Calculated properties

At the r2SCAN+rVV10 level, CoAu3 (Pm-3m) (remark: not the ground state) shows a mean density of states in a window of roughly ±0.2 eV centred on E_F of 0.333 states/eV per atom, an average Fermi velocity of 7.717 10⁵ m/s and a highest spin moment of any atom of 2.031 μ_B.

At the GGA-PBEsol level, LaZn2GeC (Cmcm) (+1.6% biaxial strain in the (001) plane, other dimensions held) shows a mean density of states in a window of roughly ±0.2 eV centred on E_F of 0.409 states/eV per atom, an energy relative to the unstrained structure of 5.376 meV per atom and a mean in-plane normal stress in the tension-positive convention of 3.089 GPa.

According to vdW-DF2, MnPt2Al (Cmmm) (remark: not the ground state) has a mean density of states in a window of roughly ±0.2 eV centred on E_F of 0.399 states/eV per atom, an average Fermi velocity of 4.773 10⁵ m/s, a spin polarization ratio near the Fermi energy of -16.14 % and a highest spin moment of any atom of 3.632 μ_B.

At the SOGGA level, PdPtSi2 (P4mm) shows a mean density of states in a window of roughly ±0.2 eV centred on E_F of 0.186 states/eV per atom and an average Fermi velocity of 7.382 10⁵ m/s.